Calculated properties

Si–Si backbond cleavage by aqueous OH⁻ at SiF-Si in the H-terminated Si9 dimer cluster model of Si(100), 3 extra explicit H2O, [etchant] = 1 M, associative pathway by ωB97M-V/SMD//B3LYP-D4 (remark: this method missed its lab check; the change with temperature is unreliable) → Gibbs energy of activation at 80 °C taken as the largest increase from the reactants or any preceding minimum 49.0 kJ/mol, log10 k (Eyring, per bond, k in s⁻¹, 80 °C, 1 M etchant) 5.6
an isolated pair of neutral Ti and Sr atoms, lowest electronic state found, classical scattering by the repulsive part of the potential, Ti striking Sr at rest, by laboratory energy by scalar-relativistic r²SCAN (remark: not checked against measurements) → −(1/N)(dE/dx)_n at E = 155 eV 292 eV Å², −(1/N)(dE/dx)_n at E = 464 eV 530 eV Å², −(1/N)(dE/dx)_n at E = 1546 eV 913 eV Å², −(1/N)(dE/dx)_n at E = 4639 eV 1330 eV Å²
atomic H adsorbed on aminated monoclinic HfO2(001), with 3.8 bridging NH2 and 3.8 bridging OH per nm², 0.95/nm² coverage by r²SCAN+rVV10 (remark: a self-trapped state could be lower; the gap nearly closes, so it's sensitive to the cell and method; the surface is metastable, as it has a lower form; a bond of the surface opens) → shortest H(adsorbate)-N(surface) bond length 1.03 Å
wurtzite GaN, Cr replacing Ga, spin state with total moment 3 μB for defect charge 0 and 4 μB for defect charge -1 by DD-r²SCAN → total mass-weighted distortion ΔQ (0/-1) 1.24 amu^½ Å, ΔR_max between charge states 0 and -1 0.14 Å
second intermediate in the aqueous cleavage of the Ge-N bond of Ge(OH)3-NH2 (a cluster model of the oxidised surface of a nitride of Ge) by F⁻, 3 further explicit waters, etchant at 1 mol/L, associative path; at this point: adduct by ωB97M-V/SMD//B3LYP-D4 → Wiberg bond index of the Ge–N bond to the leaving group 0.47, IAO-derived charge of the germanium center 1.73 e, IAO charge q(N) of the leaving atom -0.76 e, Wiberg bond order of the new Ge–F bond 0.48
reaction InO2(g) + e⁻ → InO⁺(g, loosely bound complex) + O⁻(g) + e⁻ by r²SCAN-D4//ωB97X-D3(BJ) (remark: not checked against measurements) → 0 K thermochemical threshold energy 10.41 eV
amorphous SiO2 with 4.1 OH/nm², dimethylbis(methylcyclopentadienyl)hafnium adsorbed on a full inhibitor layer of (dimethylamino)trimethylsilane (bound by SiMe3(NMe2) + H* → SiC3H9* + C2H7N; 2.8 per nm²), less one molecule per cell,, 1.45 nm² slab cell, gas phase at 10 Pa by transition-state theory on HSE06-D3(BJ)//r²SCAN+rVV10 (remark: not checked against measurements; one patch of a glass that a learned potential made; the slab has a lower form; with estimated vibrations) → log10 θ_mol,eq (fractional, non-reactive) at 250 °C -6.1
initially clean Pt(111) after adsorption of 30.0 H atoms per nm², simulation cell with a 0.80 nm² cross-section parallel to the surface by r²SCAN+rVV10 (remark: a rebuilt layer, which a real surface needn't reach; r2SCAN+rVV10's magnetism here may be an artefact) → mean net Bader charge before modification, lifted surface Pt atoms bonded to 6 added H atoms -0.05 e, average Bader atomic charge after the modification, for lifted surface Pt bonded to 6 of the added H 0.21 e, mean interatomic distance r(Pt–Pt) in the intact back bonds before the surface is modified, for a lifted surface Pt that goes on to bind 6 added H 2.776 Å, mean length after the modification step of the back bonds to platinum that remain intact, at a lifted surface platinum atom bonded to 6 of the added hydrogen atoms 2.799 Å
Cl substituting for Al at the coincidence interface of NiAl(110) with Ta-terminated WC-type TaN(0001), one solute atom per 1.51 nm², matched at 13:20 surface cells, rotated by 16.1°, TaN strained by 1.5% and -0.6% by RPBE (remark: the same calculation in r2SCAN missed its lab check; an idealized interface, with no sites tried inside the TaN; the conductor would break within itself first) → free-surface minus interface segregation energy per solute atom (Rice-Wang, negative = embrittling), with the solute on the TaN fracture surface -3.46 eV
the reaction CH3C(CH2)(CH3)N* → CH3C(CH2)CH3* + N* on Mo/N-terminated β-Mo2N(001) by rev-vdW-DF2 (remark: this method missed its lab check) → intrinsic activation energy of the surface step, from the adsorbed reactant 0.82 eV
amorphous In-Ga-Zn-O (In:Ga:Zn = 5:1:6), O atom (neighbours Ga at 1.82 Å (which has 4 O), Zn at 1.87 Å (4 O), Zn at 1.95 Å (5 O); 2.42 Å from the defect) at interstitial H (charge 0; as H on metal; nearest metals Zn at 1.6 Å, Zn at 1.8 Å, Zn at 2.4 Å, Zn at 3.2 Å and Zn at 3.3 Å) by HSE06 on r²SCAN geometries (remark: a learned potential made the glass; the structure isn't a minimum in HSE06; this form is never the stable one in HSE06) → ¹⁷O isotropic hyperfine coupling constant -29.1 MHz, smallest-magnitude principal value of the ¹⁷O hyperfine tensor -7.4 MHz, intermediate-magnitude principal value of the ¹⁷O hyperfine tensor -7.8 MHz, ¹⁷O HFC tensor principal value of greatest magnitude -72.1 MHz
first activated complex formed when an aqueous OH⁻ ion breaks the silicon–oxygen bond of the SiO2 model compound Si(OH)2F-OSi(OH)3, 6 further explicit waters, etchant at 1 mol/L, associative path; at this point: Si-O forms and H transfer by B3LYP-D4/C-PCM → Si(central)–O(leaving) bond length 1.663 Å, imaginary frequency (absolute value) 721 cm-1, bond-forming Si–O distance 1.910 Å, angle between the incoming and leaving groups at the reaction center 89 °
amorphous In-Ga-Zn-O (In:Ga:Zn = 10:1:1), O atom (bonded to 3 In at 2.08 to 2.15 Å), quenched, defect-free, sample ID 1 by LAK on r²SCAN geometries (remark: such values missed their lab check; a learned potential made the glass) → NQCC C_Q for ¹⁷O 3.18 MHz
molecule of O2 occupying an interstice of the amorphous Ga2O3 network, next to a void, where at charge 0 it settles as molecular O2 in the triplet state, both O atoms lacking bonds to metal cations by HSE06 (relaxed in HSE06) (remark: a learned potential made the glass; not checked against measurements, and a related check on crystals missed; one site in one model) → (-2/0) CTL below the CBM 1.13 eV, (-1/0) CTL below the CBM 0.37 eV, (-2/-1) CTL below the CBM 1.89 eV
the asymmetric 29° grain boundary (3 -1 0)/(-1 1 0) in δ-Ni2Si by r²SCAN + Landauer transport (remark: this method missed its lab check on pure metals' clean boundaries; may depend on the cell's size; a form of nearly equal energy has another resistance; may not be converged) → RA 2.28 fΩ m², ⟨R⟩ for electrons impinging from the (3 -1 0) grain 59.5 %, ⟨R⟩ for electrons impinging from the (-1 1 0) grain 61.3 %, areal Landauer conductance 0.2654 ×10¹⁵ S/m²
hydroxylated m-ZrO2(-111) surface (4.5 bridging OH/nm²), reaction C2H3O2* + H2 → AcOH + H* at a full inhibitor layer of acetic acid (bound by AcOH + OH* → C2H3O2* + H2O; 4.5 per nm²), cell footprint 1.33 nm² by rev-vdW-DF2//r²SCAN+rVV10 (remark: r2SCAN+rVV10 missed its lab check on layers' densities and losses; an unconfirmed saddle) → energy barrier with respect to the adsorbed state 1.10 eV, transition-state level, with the zero of energy at the separated reactants 0.92 eV
AlH(CH3)2(ads) → AlH(CH3)(ads) + CH3(ads) on NiAl(110) (Al/Ni termination, Al precoverage 12.8 nm⁻²), 0.94 nm² of surface per periodic cell by r²SCAN+rVV10//rev-vdW-DF2 (remark: the same calculation in rev-vdW-DF2 missed its lab check on clean surfaces' barriers; the surface itself rearranges) → intrinsic activation energy of the surface step, from the adsorbed reactant 0.31 eV, TS energy vs. gas-phase reactant -1.17 eV, transition-state energy relative to that on the clean surface, both referenced to the gas phase 0.61 eV
supported Cu_6 cluster on (2×1) Si(100) with a non-alternating OH/H termination (one of each per dimer, OH on one side of the row only), most stable structure located, not reacted with the substrate by GGA-PBEsol (remark: the same calculation in r2SCAN+rVV10 missed its lab check; an atom lies within the surface; includes the cost of raising sunken adatoms to the surface; rests on an intact structure that is metastable against reacting with the surface; the flat form isn't level) → energy gain per atom on clustering of isolated adatoms (positive if clustering is favorable) 0.42 eV, dissociation energy for loss of one atom as an isolated adatom 0.66 eV
one Fe atom on free-standing graphene with a divacancy whose 4 rim atoms are replaced by O by rev-vdW-DF2 on r²SCAN+rVV10 geometries (remark: not checked against measurements; a lower path may be missing; assumes that the spin changes freely; a lower state that displaces an atom of the sheet isn't counted) → energy barrier for passing through the monolayer from its lowest-energy site 1.00 eV
clean Cu(111) vs. amorphous SiO2 with 4.1 OH/nm², initial uptake of HfCl4 after the inhibitor trimethoxy(propyl)silane (100 Pa; a layer with a one-molecule gap in each cell wherever it stays), precursor partial pressure 10 Pa by transition-state theory on r²SCAN+rVV10 (no better than guessing on published processes) (remark: this method missed its lab check on sticking probabilities; first steps on ideal surfaces, not a film's selectivity; one patch of a glass that a learned potential made; the limits are for a further step that takes 1 s or no time; the slab has a lower form; this approach missed its lab check on selectivity) → lower bound on log10 of the ratio of uptake rates, Cu(111) to SiO2, at 150 °C -3.0, lower bound on log10 of the ratio of uptake rates, Cu(111) to SiO2, at 250 °C -5.5, lower bound on log10 of the ratio of uptake rates, Cu(111) to SiO2, at 350 °C -7.1, upper bound for the uptake rate on Cu(111) relative to that on SiO2, as log10, at 150 °C 0.0, upper bound for the uptake rate on Cu(111) relative to that on SiO2, as log10, at 250 °C 0.0, upper bound for the uptake rate on Cu(111) relative to that on SiO2, as log10, at 350 °C 0.0
amorphous In-Zn oxide (In:Zn = 1:1), O atom (bonded to 4 In; 3.12 Å from the defect) at an O vacancy holding two H (charge +2; as one H on metal and a hydroxyl; the missing O was bonded to 4 In; nearest metals In at 2.0 Å, In at 2.1 Å, In at 2.4 Å, In at 2.6 Å and In at 3.5 Å) by r²SCAN (remark: such values missed their lab check; a learned potential made the glass) → NQCC C_Q for ¹⁷O 1.42 MHz, EFG asymmetry parameter η 0.35
calcium-doped HfO2, monoclinic P21/c polymorph, 3.12% cation-site substitution, 1.56% of O sites vacant as compensation, lattice-matched to the polar phase's (001) plane under -3% biaxial strain, own minimum-energy orientation, cation disorder from a single Hf31CaO63 SQS by DFT-LDA (remark: not checked against measurements) → computed Eg (counting any defect levels) 3.7 eV
hydrolytic Si–N scission by the acid H3O⁺(aq) in a Si(NH2)2F-N(SiH3)2 cluster representing silicon nitride, 3 extra explicit H2O, [etchant] = 1 M, associative pathway by PBE0-D3(BJ)/SMD//B3LYP-D4 (remark: this method missed its lab check) → relative Gibbs energy of TS4 (Si-O bond forming, 25 °C, separated reactants = 0) -35.6 kJ/mol, ΔG(INT4) vs. separated reactants (adduct, 25 °C) -52.4 kJ/mol, ΔG‡ of TS5 measured from the separated reactants (3 H transfers, 25 °C) -14.4 kJ/mol, G_rel of the 5th intermediate (adduct, T = 25 °C, referenced to separated reactants) -56.4 kJ/mol, free-energy change at 25 °C on going from the separated reactants to the sixth transition state (cleavage of the Si-N bond) -41.0 kJ/mol, free energy of the product complex with respect to the isolated reactants at 25 °C -92.9 kJ/mol
gas-phase dissociation FeCpH⁺ (rearranged) → FeCp + H⁺ by ωB97M-V//ωB97X-D3(BJ) (remark: not checked against measurements; a ground state's spin is unsure) → reaction energy for dissociation at 0 K 9.09 eV
ytterbium-doped ZrO2, monoclinic P21/c polymorph, 6.25% cation-site substitution, 1.56% of O sites vacant as compensation, 0 GPa, Zr30Yb2O63 quasirandom supercell, single configuration by r²SCAN → εr^S (static, mean) 19.7, smallest principal static relative permittivity, strain-clamped 16.5, middle eigenvalue of the static dielectric tensor at fixed strain 20.7, largest principal low-frequency dielectric constant, clamped (fixed strain) 22.1
a 3-atom Ti cluster on a free monolayer of MoS2, with one top S in 16 missing, lowest form found, unreacted with the surface by GGA-PBEsol (remark: the same calculation in r2SCAN+rVV10 missed its lab check; each separated part has a vacancy of its own; rests on an intact structure that is metastable against reacting with the surface; a cluster reacted with the surface in this method; the heaped form may be barely stable, or a saddle; the flat form isn't level) → dissociation energy for loss of one atom as an isolated adatom -1.66 eV
one adsorbed Fe atom on an Mo(110) substrate by RPBE (remark: the same calculation in r2SCAN+rVV10 missed its lab check on barriers) → activation energy for adatom hopping along the easiest direction 0.394 eV
isolated Hf atom on suspended pristine bilayer SiO2 (hexagonal) by RPBE on r²SCAN+rVV10 geometries (remark: not checked against measurements; a trap on the path costs more to leave; assumes that the spin changes freely) → out-of-plane migration barrier through the layer from the landing site 1.88 eV
aqueous cleavage of the Ga-O bond of Ga(OH)2(H2O)-OSn(OH)3 (a cluster model of an oxide of In, Ga, Zn or Sn, such as IGZO or ITO) by acid hydrolysis with H3O⁺, hydrolysis reaction, 3 additional explicit waters, etchant concentration 1 mol/L by LC-ωPBE-D3(BJ)/SMD//B3LYP-D4 (remark: this method missed its lab check; the change with temperature is unreliable; the metal has fewer neighbors than in many solids, so may react far more easily than its film; the metal may hold too few waters; ωB97M-V's barriers on metals are below measured ones; forms with a further bridge, which can be much lower, were left out) → log10 k (Eyring, per bond, k in s⁻¹, 80 °C, 1 M etchant) 5.5, log10 k (Eyring, per bond, k in s⁻¹, 160 °C, 1 M etchant) 6.6
zinc-blende GaP, N replacing P, charge 0, Td symmetry, local vibrational mode: the only one, 3-fold degenerate by r²SCAN → harmonic ¹⁴N → ¹⁵N isotope shift for the defect N atom -14.6 cm-1
amorphous In-Ga-Zn oxide (In:Ga:Zn = 4:2:3), O atom (bonded to 2 In and 2 Zn at 1.97 to 2.31 Å), defect-free, quenched sample 4 by LAK on r²SCAN geometries (remark: such values missed their lab check; a learned potential made the glass) → NQCC C_Q for ¹⁷O 2.59 MHz
solid Ir(C6H8)(C5H4Me) (C6H8 has SMILES C1=CCCC=C1), molecular crystal, space group P21/c, Z = 4 in the primitive cell by rev-vdW-DF2 (remark: this method missed its lab check on differences between like compounds; this functional's sublimation energies depend on the pseudopotentials) → electronic sublimation energy (no vibrational corrections) 101.9 kJ/mol, enthalpy of sublimation at 298 K 96.3 kJ/mol, rigid-molecule static sublimation energy (in-crystal molecular geometry) 102.7 kJ/mol, energy change on relaxing an isolated molecule from its crystal geometry -0.8 kJ/mol